First-principles data

1. gas-phase reaction AlCl2(SH) → AlCl2 + SH: r2SCAN-D4//PBE0-D3(BJ) (remark: not checked against measurements) bond dissociation enthalpy (BDE) at 298 K 377.5 kJ/mol
2. gas-phase reaction SiBr(OMe)3 → Si(OMe)3 + Br: ωB97M(2)//PBE0-D3(BJ) bond dissociation enthalpy (BDE) at 298 K 433.3 kJ/mol
3. gas-phase reaction InHCl2 → InCl2 + H: CCSD(T)//PBE0-D3(BJ) (remark: not checked against measurements) bond dissociation enthalpy (BDE) at 298 K 284.3 kJ/mol
4. the gas-phase reaction Si(NH2)3(NMe2) → Si(NH2)3 + NMe2: r2SCAN-D4//PBE0-D3(BJ) (remark: not checked against measurements) bond dissociation enthalpy (BDE) at 298 K 377.6 kJ/mol
5. the gas-phase reaction GaCl2(hmds) → GaCl2 + hmds, hmds: bis(trimethylsilyl)amido: r2SCAN-D4//PBE0-D3(BJ) (remark: not checked against measurements) bond dissociation enthalpy (BDE) at 298 K 357.0 kJ/mol
6. gas-phase reaction Ta(CH2Ph)Cl4 → TaCl4 + CH2Ph: ωB97M-V//PBE0-D3(BJ) bond dissociation enthalpy (BDE) at 298 K 183.3 kJ/mol, free energy change ΔG for the reaction at 298 K, 1 bar 124 kJ/mol, free energy change ΔG for the reaction at 500 K, 1 bar 83 kJ/mol, free energy change ΔG for the reaction at 700 K, 1 bar 42 kJ/mol
7. the gas-phase reaction WF5(OtBu) → WF5 + OtBu: r2SCAN-D4//PBE0-D3(BJ) (remark: not checked against measurements) bond dissociation enthalpy (BDE) at 298 K 410.5 kJ/mol
8. gas-phase reaction ZnMe2(NH3) → ZnMe2 + NH3: PBE0-D3(BJ) (remark: not checked against measurements) bond dissociation enthalpy (BDE) at 298 K 25.9 kJ/mol, reaction entropy at 298 K and 1 bar 95 J/(mol K)
9. gas-phase reaction TiF → Ti + F: PBE0-D3(BJ) (remark: a ground state's spin is unsure) bond dissociation enthalpy (BDE) at 298 K 589.2 kJ/mol, reaction entropy at 298 K and 1 bar 100 J/(mol K)
10. gas-phase reaction GeH3(OH) → GeH3 + OH: ωB97M-V//PBE0-D3(BJ) (remark: not checked against measurements) bond dissociation enthalpy (BDE) at 298 K 411.1 kJ/mol, free energy change ΔG for the reaction at 298 K, 1 bar 369 kJ/mol, free energy change ΔG for the reaction at 500 K, 1 bar 340 kJ/mol, free energy change ΔG for the reaction at 700 K, 1 bar 312 kJ/mol
11. the gas-phase reaction GeH2Me2 → GeHMe2 + H: CCSD(T)//PBE0-D3(BJ) bond dissociation enthalpy (BDE) at 298 K 360.4 kJ/mol
12. gas-phase reaction ZrCp2(NEt2)2 → ZrCp2(NEt2) + NEt2: ωB97M(2)//PBE0-D3(BJ) (remark: not checked against measurements) bond dissociation enthalpy (BDE) at 298 K 285.2 kJ/mol
13. gas-phase reaction Al(tBu)Cl2 → AlCl2 + tBu: r2SCAN-D4//PBE0-D3(BJ) (remark: not checked against measurements) bond dissociation enthalpy (BDE) at 298 K 258.9 kJ/mol
14. gas-phase reaction CuCp(C2H4) → CuCp + C2H4: CCSD(T)//PBE0-D3(BJ) bond dissociation enthalpy (BDE) at 298 K 192.0 kJ/mol
15. the gas-phase reaction ReF3 → ReF2 + F: PBE0-D3(BJ) bond dissociation enthalpy (BDE) at 298 K 420.8 kJ/mol, reaction entropy at 298 K and 1 bar 130 J/(mol K)
16. gas-phase reaction SiCl3Br → SiCl2Br + Cl: ωB97M-V//PBE0-D3(BJ) bond dissociation enthalpy (BDE) at 298 K 456.1 kJ/mol, free energy change ΔG for the reaction at 298 K, 1 bar 411 kJ/mol, free energy change ΔG for the reaction at 500 K, 1 bar 380 kJ/mol, free energy change ΔG for the reaction at 700 K, 1 bar 349 kJ/mol